Computed values

Q: What does SevenNet-0 (machine-learned potential) give for YInAlN3 in P3m1?
A: The shear modulus (Hill average) is 69.37 GPa, the Young's modulus (Hill average) is 184.6 GPa, the elastic constant C11 is 267.1 GPa, the elastic constant C12 is 146.2 GPa, the elastic constant C13 is 119.0 GPa and the elastic constant C33 is 331.8 GPa.

Task: estimate the SevenNet-l3i5 (machine-learned potential) result for ordered CoNiSi₁.₅Ge₀.₅ in P1 (2 + 2 superlattice) (remark: doubtful: it relaxed to a cell whose proportions differ from the given one's by over 8%).
Answer: shear modulus (Hill average) 45.64 GPa and Young's modulus (Hill average) 125.2 GPa

Q: What does PET-OMat-S (machine-learned potential) give for PtNiSiGe in Pm (1 + 1 superlattice)?
A: The shear modulus (Hill average) is 50.78 GPa, the Young's modulus (Hill average) is 136.5 GPa and the highest zone-centre vibration of the computed cell is 401.5 cm⁻¹.

Q: What does MACE-MPA-0 (machine-learned potential) give for Co4NiCu3 in P2?
A: The shear modulus (Hill average) is 82.87 GPa, the Young's modulus (Hill average) is 215.0 GPa, the Poisson's ratio (Hill average) is 0.297, the longitudinal speed of sound in a polycrystal is 5.682 km/s, the transverse speed of sound in a polycrystal is 3.051 km/s and the elastic Debye temperature is 451.9 K.

Q: What does rigid-ion Morse (force field) give for ordered Sn₀.₅Si₀.₅O₂ in F4̄3m?
A: The shear modulus (Hill average) is 23.36 GPa, the Young's modulus (Hill average) is 64.89 GPa, the elastic constant C11 is 113.3 GPa, the elastic constant C12 is 89.58 GPa, the elastic constant C44 is 36.68 GPa and the highest zone-centre vibration of the computed cell is 1030 cm⁻¹.

Q: What does PET-OMat-S (machine-learned potential) give for CoCu in P4/mmm (1 + 1 superlattice)?
A: The shear modulus (Hill average) is 51.53 GPa, the Young's modulus (Hill average) is 140.5 GPa, the Poisson's ratio (Hill average) is 0.363, the longitudinal speed of sound in a polycrystal is 5.185 km/s, the transverse speed of sound in a polycrystal is 2.404 km/s and the elastic Debye temperature is 358.1 K.

Task: estimate the GGA-PBE result for ordered Hg₀.₅Zn₀.₅Se₀.₅S₀.₅ in R3m (1 + 1 superlattice) (remark: doubtful).
Answer: shear modulus (Hill average) 18.52 GPa, Young's modulus (Hill average) 49.55 GPa, elastic constant C11 74.33 GPa, elastic constant C12 35.21 GPa, elastic constant C13 35.65 GPa and elastic constant C33 100.7 GPa

Task: estimate the GGA-PBE result for zinc-blende Si₀.₅Ge₀.₅.
Answer: shear modulus (Hill average) 55.99 GPa, Young's modulus (Hill average) 134.1 GPa, elastic constant C11 130.3 GPa, elastic constant C12 45.70 GPa and elastic constant C44 67.55 GPa

Q: What does PET-OMAD-S (machine-learned potential) give for ScGaAlBP₄ in P1 (2 + 2 superlattice)?
A: The shear modulus (Hill average) is 28.08 GPa, the Young's modulus (Hill average) is 75.25 GPa, the Poisson's ratio (Hill average) is 0.340, the longitudinal speed of sound in a polycrystal is 6.152 km/s, the transverse speed of sound in a polycrystal is 3.029 km/s and the elastic Debye temperature is 381.2 K.

In the lab, Rb0.5K0.5Cl (alloy, rock salt, Fm-3m) shows a shear modulus of 8.34 GPa (300 K, Hill average from single-crystal constants, resonance), a Poisson's ratio of 0.288 (300 K, Hill average from single-crystal constants, resonance), a longitudinal speed of sound of 3.393 km/s (300 K, Hill average from single-crystal constants, resonance), a transverse speed of sound of 1.851 km/s (300 K, Hill average from single-crystal constants, resonance) and a Debye temperature of 191 K (300 K, from elastic constants, Hill average from single-crystal constants, resonance).
Q: What does GGA-PBE give for ordered Rb₀.₅K₀.₅Cl in P4/mmm (2 + 2 superlattice)?
A: The shear modulus (Hill average) is 8.08 GPa, the Young's modulus (Hill average) is 21.11 GPa, the Poisson's ratio (Hill average) is 0.307, the longitudinal speed of sound in a polycrystal is 3.264 km/s, the transverse speed of sound in a polycrystal is 1.724 km/s and the elastic Debye temperature is 185.0 K.

Q: What does PET-OMat-S (machine-learned potential) give for MgVAs2 in P63/mmc?
A: The shear modulus (Hill average) is 38.92 GPa, the Young's modulus (Hill average) is 99.47 GPa, the elastic constant C11 is 102.8 GPa, the elastic constant C12 is 41.06 GPa, the elastic constant C13 is 64.33 GPa and the elastic constant C33 is 155.9 GPa.

Task: estimate the MACE-MPA-0 (machine-learned potential) result for TiWCo4 in F-43m.
Answer: shear modulus (Hill average) 80.85 GPa, Young's modulus (Hill average) 214.8 GPa, elastic constant C11 299.8 GPa, elastic constant C12 162.9 GPa and elastic constant C44 90.37 GPa

Task: estimate the Stillinger-Weber (force field) result for ordered Cd₀.₅Zn₀.₂₅Hg₀.₂₅S₀.₅Se₀.₅ in Pm (1 + 1 superlattice).
Answer: shear modulus (Hill average) 31.46 GPa, Young's modulus (Hill average) 81.17 GPa, Poisson's ratio (Hill average) 0.290, longitudinal speed of sound in a polycrystal 4.235 km/s, transverse speed of sound in a polycrystal 2.303 km/s and elastic Debye temperature 261.8 K

Q: What does PET-OMAD-S (machine-learned potential) give for Ta₆SnSb in Pm3̄ (1 + 1 superlattice)?
A: The shear modulus (Hill average) is 77.44 GPa, the Young's modulus (Hill average) is 203.7 GPa and the highest zone-centre vibration of the computed cell is 213.9 cm⁻¹.

Task: estimate the SevenNet-l3i5 (machine-learned potential) result for Rb4KNaAu2O2 in P4/mmm (1 + 1 superlattice).
Answer: shear modulus (Hill average) 9.93 GPa, Young's modulus (Hill average) 24.72 GPa, elastic constant C11 33.30 GPa, elastic constant C12 7.08 GPa, elastic constant C13 7.74 GPa and elastic constant C33 33.70 GPa

Task: estimate the PET-MAD-S 1.6 (machine-learned potential) result for HfTiWMoSi4 in Pm (2 + 2 superlattice) (remark: doubtful: it relaxed to a cell whose proportions differ from the given one's by over 8%).
Answer: shear modulus (Hill average) 68.42 GPa, Young's modulus (Hill average) 180.3 GPa, Poisson's ratio (Hill average) 0.318, longitudinal speed of sound in a polycrystal 5.556 km/s, transverse speed of sound in a polycrystal 2.872 km/s and elastic Debye temperature 384.1 K

Q: What does PET-MAD-S 1.6 (machine-learned potential) give for ThNCl in P4/nmm?
A: The shear modulus (Hill average) is 45.04 GPa, the Young's modulus (Hill average) is 114.2 GPa, the elastic constant C11 is 165.3 GPa, the elastic constant C12 is 61.95 GPa, the elastic constant C13 is 52.93 GPa and the elastic constant C33 is 98.38 GPa.

Q: What does PET-OMat-S (machine-learned potential) give for ordered Ta₀.₅Nb₀.₅As₀.₅P₀.₅ in Pmm2 (1 + 1 superlattice)?
A: The shear modulus (Hill average) is 100.2 GPa and the Young's modulus (Hill average) is 253.8 GPa.

Task: estimate the PET-OMat-S (machine-learned potential) result for SnMoNi₆ in P2₁/m (2 + 2 superlattice).
Answer: shear modulus (Hill average) 70.82 GPa, Young's modulus (Hill average) 188.9 GPa, Poisson's ratio (Hill average) 0.334, longitudinal speed of sound in a polycrystal 5.461 km/s, transverse speed of sound in a polycrystal 2.727 km/s and elastic Debye temperature 394.0 K

Task: estimate the GGA-PBEsol result for antifluorite sodium selenide.
Answer: shear modulus (Hill average) 15.60 GPa, Young's modulus (Hill average) 38.94 GPa, elastic constant C11 46.63 GPa, elastic constant C12 15.36 GPa, elastic constant C44 15.57 GPa and Poisson's ratio (Hill average) 0.248

Q: What does PET-OMat-S (machine-learned potential) give for PtAg₄ in R3̄m?
A: The shear modulus (Hill average) is 33.81 GPa, the Young's modulus (Hill average) is 92.15 GPa, the elastic constant C11 is 181.7 GPa, the elastic constant C12 is 90.43 GPa, the elastic constant C13 is 74.23 GPa and the elastic constant C33 is 169.4 GPa.

Q: What does SevenNet-0 (machine-learned potential) give for FeMnB2 in Pmc21?
A: The shear modulus (Hill average) is 88.40 GPa, the Young's modulus (Hill average) is 236.3 GPa and the highest zone-centre vibration of the computed cell is 724.2 cm⁻¹.

Q: What does PET-OMAD-S (machine-learned potential) give for ScVSiGe in Pm (1 + 1 superlattice)?
A: The shear modulus (Hill average) is 72.08 GPa, the Young's modulus (Hill average) is 181.8 GPa and the highest zone-centre vibration of the computed cell is 383.8 cm⁻¹.

Task: estimate the PET-OMat-S (machine-learned potential) result for ordered Ba₀.₅Sr₀.₅PtAs₀.₅P₀.₅ in P3̄m1 (2 + 2 superlattice).
Answer: shear modulus (Hill average) 26.04 GPa, Young's modulus (Hill average) 69.89 GPa, elastic constant C11 130.0 GPa, elastic constant C12 84.79 GPa, elastic constant C13 42.11 GPa and elastic constant C33 92.39 GPa